r2SCAN+rVV10 run on dehydrated amorphous SiO₂ with strained, exposed Si sites and 1.4 free OH/nm², C atom (in C4F6; bonded to F and 2 C, and to Si of the surface) of reacted hexafluorobutadiene (inserted into a surface Si-O bond), coverage 0.69 per nm² (remark: one small patch, and a learned potential made the glass; the surface is metastable, as it has a lower form; other products may be lower) finished: carbon–fluorine bond length = 1.41 Å, shortest C–C bond length = 1.49 Å, longest C–C bond length = 1.55 Å, carbon–silicon bond distance to the surface = 1.91 Å, height above the topmost non-hydrogen atom of the adsorbate-free surface = 0.0 Å
r2SCAN+rVV10 run on Si(100)-(2×1), with one OH and one H on each dimer, and every OH on the same side of the row, C atom (in C5H2F6O2; bonded to 3 F and C; one of 2 alike) of reacted hexafluoroacetylacetone (enol) (inserted into a surface Si-Si bond), coverage 0.85 per nm² (remark: other products may be lower) finished: carbon–fluorine bond length = 1.34 Å, carbon–carbon bond length = 1.54 Å, height above the topmost non-hydrogen atom of the adsorbate-free surface = 1.1 Å
r2SCAN+rVV10 run on bare NiAl(110), C atom (in CF2; bonded to 2 F, and to Ni of the surface) of reacted CF3 (split into CF2 (on Ni) and F (on Al)), coverage 1.08 per nm² (remark: other products may be lower) finished: carbon–fluorine bond length = 1.31 Å, carbon–nickel bond distance to the surface = 1.80 Å, height above the topmost non-hydrogen atom of the adsorbate-free surface = 1.8 Å
r2SCAN+rVV10 run on adsorbate-free W(110), C atom (in C4F3; bonded to F and C, and to 2 W of the surface) of reacted hexafluorobutadiene (split into 3 × F (on W) and C4F3 (on W)), coverage 0.88 per nm² (remark: other products may be lower) finished: carbon–fluorine bond length = 1.37 Å, carbon–carbon bond length = 1.40 Å, shortest C–W bond length to the surface = 2.15 Å, maximum C–W bond distance to the substrate = 2.35 Å, height above the topmost non-hydrogen atom of the adsorbate-free surface = 1.9 Å
r2SCAN+rVV10 run on adsorbate-free Mo(110), C atom (bonded to F and 2 C, and to Mo of the surface) of intact adsorbed hexafluorobutadiene, coverage 0.89 per nm² (remark: at best metastable, as a reacted form is lower) finished: carbon–fluorine bond length = 1.36 Å, carbon–carbon bond length = 1.43 Å, carbon–molybdenum bond distance to the surface = 2.22 Å, height above the topmost non-hydrogen atom of the adsorbate-free surface = 2.4 Å
r2SCAN+rVV10 run on clean RuAl(110) surface, C atom (bonded to 2 F, and to 2 Ru of the surface) of intact adsorbed CF2, coverage 1.00 per nm² (remark: at best metastable, as a reacted form is lower) finished: carbon–fluorine bond length = 1.39 Å, carbon–ruthenium bond distance to the surface = 2.03 Å, height above the topmost non-hydrogen atom of the adsorbate-free surface = 1.5 Å